Computed values

Q: What does HSE06 hybrid DFT give for Br on N's site in h-BN (space group P63/mmc) (with the pure elements as reservoirs) (remark: not checked against measurements)?
A: The defect formation energy E^f for a mid-gap Fermi level is 8.96 eV, the favoured charge state with the Fermi energy at the middle of the band gap is 0.00 e, the formation energy E_f of the defect with charge +2 for a Fermi level at the top of the valence band is 4.58 eV, the formation energy E_f of the defect with charge +1 for a Fermi level at the top of the valence band is 6.63 eV, the formation energy E_f of the defect with charge 0 for a Fermi level at the top of the valence band is 8.96 eV and the formation energy E_f of the defect with charge -2 for a Fermi level at the top of the valence band is 18.69 eV.

Task: estimate the r²SCAN with HSE06 band edges result for interstitial W in FeSi-type RuSi (space group P213) (with the pure elements as reservoirs) (remark: an unsure finite-size correction; a lower state may be missing; not checked against measurements).
Answer: defect formation energy E^f for a mid-gap Fermi level 7.19 eV and favoured charge state with the Fermi energy at the middle of the band gap 2 e

Task: estimate the r²SCAN with HSE06 band edges result for a Zr_Pb center in tetragonal PTO (chemical potentials referenced to the elemental phases) (remark: not checked against measurements).
Answer: defect formation energy E^f for a mid-gap Fermi level -5.42 eV and favoured charge state with the Fermi energy at the middle of the band gap 2 e

Q: What does r²SCAN with HSE06 band edges give for a Fe_i center in zinc blende boron arsenide (chemical potentials referenced to the elemental phases) (remark: a lower state may be missing; not checked against measurements)?
A: The defect formation energy E^f for a mid-gap Fermi level is 3.25 eV and the favoured charge state with the Fermi energy at the middle of the band gap is 0.00 e.

Task: estimate the r²SCAN with HSE06 band edges result for Zn on Ga's site in alpha-Ga2O3 (space group R-3c) (with the pure elements as reservoirs) (remark: not checked against measurements).
Answer: defect formation energy E^f for a mid-gap Fermi level 2.18 eV and favoured charge state with the Fermi energy at the middle of the band gap -1 e

Q: What does r²SCAN+rVV10 with HSE06 band edges give for a Sn_Al center in AlIn3As4 (space group P-43m) (atomically ordered alloy, each species in equilibrium with its pure elemental phase) (remark: not checked against measurements)?
A: The defect formation energy E^f for a mid-gap Fermi level is 0.88 eV and the favoured charge state with the Fermi energy at the middle of the band gap is 1 e.

Q: What does r²SCAN with HSE06 band edges give for a Co_Al center in zinc blende aluminum arsenide (space group F-43m) (chemical potentials referenced to the elemental phases) (remark: not checked against measurements)?
A: The defect formation energy E^f for a mid-gap Fermi level is 1.97 eV and the favoured charge state with the Fermi energy at the middle of the band gap is -1 e.

Q: What does HSE06 hybrid DFT give for interstitial C in hexagonal La2O3 (space group P-3m1) (with the pure elements as reservoirs) (remark: a lower state may be missing; not checked against measurements)?
A: The defect formation energy E^f for a mid-gap Fermi level is 3.15 eV, the favoured charge state with the Fermi energy at the middle of the band gap is 4 e, the formation energy E_f of the defect with charge +4 for a Fermi level at the top of the valence band is -7.40 eV, the formation energy E_f of the defect with charge +2 for a Fermi level at the top of the valence band is -1.47 eV, the formation energy E_f of the defect with charge 0 for a Fermi level at the top of the valence band is 4.53 eV and the formation energy E_f of the defect with charge -1 for a Fermi level at the top of the valence band is 8.16 eV.